First-principles data

Calculations on an YSc4AlN6(100) slab in C2/m (d_slab = 4.7 Å) with HSE06 (remark: doubtful: it includes the strain energy of another functional's geometry) yield a surface energy of 3.33 J/m².
Calculations on a Cs2SrZn2S4(010) slab in C2/m (d_slab = 8.1 Å) with MACE-MPA-0 (machine-learned potential) yield a surface energy of 0.45 J/m².
With r2SCAN, we obtain for the (010) surface of SrI2 in Pbca (7.6 Å film) an electron affinity of 2.60 eV.
Calculations on a neutral missing As atom (site 5 of 6) in In6GaNAs6 in P1 (42-atom supercell, elemental reference states) with PBEsol (remark: doubtful: the cells may differ in a second way, such as a distortion that only some of them made, so their differences needn't come from the stated change) yield a formation energy of 1.33 eV.
With r2SCAN, we obtain for Pd-site Ru (site 2 of 2) in D022 NbPd3 (1/27 substitution) a lattice constant a of 3.919 Å, a lattice constant c of 7.950 Å, a mean distance from the doped site to its 12 nearest neighbours of 2.765 Å and a change in volume per atom of -0.042 %.
With r2SCAN, we obtain for L12 titanium trialuminide a volume of 15.5 Å³ per atom.
Calculations on an Ag4Al3(11-20) slab in R3m (d_slab = 5.8 Å) with LDA (remark: doubtful) yield a density of states within about 0.2 eV of the Fermi level of 0.265 states/eV per atom.
With PBEsol, we obtain for a film, in (110) orientation, of Ru4RhAl5 (t_film ≈ 9 Å, surface ∥ parent {310}_cubic) a lattice constant a of 2.966 Å, a lattice constant b of 9.420 Å, a mean distance to the nearest neighbour of 2.515 Å and a height between the outermost atoms of 8.179 Å.